Calculated properties

Ru<sub>2</sub>VSi (#225), at 7.5 gigapascals by HISS (remark: not the ground state) => electronic density of states near the Fermi level (within about 0.2 eV) 0.404 states/eV per atom, electron spin polarization in an energy window around E<sub>F</sub> 97.54 %, largest atomic spin magnetic moment 1.181 Bohr magnetons
copper germanium sulfide (#44) by r2SCAN => electronic density of states near the Fermi level (within about 0.2 eV) 0.060 states/eV per atom, Voigt–Reuss–Hill shear modulus 35.41 GPa, Hill Young's modulus E<sub>H</sub> 92.85 GPa, Hill-averaged Poisson ratio 0.311, polycrystalline longitudinal elastic wave velocity v<sub>l</sub> 5.370 km/s, transverse sound velocity v<sub>t</sub> of the polycrystalline aggregate 2.812 km/s [expt.: Cu2GeS3 (high-temperature cubic, F-43m): longitudinal speed of sound 5.66 km/s (polycrystal, ultrasonic)]